{"formula": "Ga2AlP3", "sg": "P3m1", "case": "(11-20) surface", "xc": "r²SCAN", "VBM depth below vacuum [eV]": 5.70}
{"formula": "Li2 Mg1 Nb4 O8(001) surface", "sg": "P2/m", "xc": "r²SCAN", "VBM depth below vacuum [eV]": 1.45}